DFT results

At the PET-MAD-S 1.6 (machine-learned potential) level, Te_As (next to 3 Al and 1 In) in monoclinic Al3In5As2Sb6 [Pm, #6] (1 in every 4 substituted) shows a ΔE_sub of 0.0 eV.
At the SevenNet-0 (machine-learned potential) level, S substituting for O (next to 1 Nb) in Mg3Nb2O8 [C2/m] (1 in 16) shows a ΔE_sub of 3.6 eV.
At the PET-OMat-S (machine-learned potential) level, P substituting for As (site 3 of 4) in In2Ga2Al3As7 [Cm] (1 in 14) shows a ΔE_sub of -0.2 eV.
According to PET-OMat-S (machine-learned potential), Ru_Fe (next to 4 Fe and 8 Ni) in orthorhombic Ni5Fe3 [Cmmm, #65] (1 in every 12 substituted) has a ΔE_sub of 0.5 eV.
According to r2SCAN+rVV10, Bi substituting for Sn in Ba2ZrSnO6 [Fm-3m] (1 in 4) has a ΔE_sub of 3.7 eV.
At the DFT-HSE06 level, In_Si in chalcopyrite ZnSiAs2 [I-42d, #122] (1 in every 8 substituted) (remark: doubtful: it includes the strain energy of another functional's geometry) shows a ΔE_sub of 0.8 eV.
At the SG4 level, Y_La in monoclinic AgLaSrSe3 [C2/m, #12] (1 in every 6 substituted) (remark: doubtful: it includes the strain energy of another functional's geometry) shows a ΔE_sub of 0.1 eV.
According to DFT-r2SCAN, Mn_Ti in tetragonal RhTi2 [I4/mmm, #139] (1 in every 18 substituted) has a ΔE_sub of 0.7 eV.
At the DFT-PBEsol level, Ti_Nb in tetragonal CuRuNb [I4mm, #107] (1 in every 9 substituted) shows a ΔE_sub of -0.8 eV.
At the optB88-vdW level, vanadium substituting for iridium in CsCl-type AlIr (1 in every 16 substituted) (remark: doubtful: it includes the strain energy of another functional's geometry) shows a ΔE_sub of 1.3 eV.
According to DFT-r2SCAN, Al_B in monoclinic LaBS3 [C2/m, #12] (1 in every 8 substituted) has a ΔE_sub of -1.5 eV.
According to mBEEF, Pt_Pd (site 3 of 4) in tetragonal Pd9Mg2Ca [P4/mmm, #123] (1 in every 18 substituted) (remark: doubtful: it includes the strain energy of another functional's geometry) has a ΔE_sub of -0.2 eV.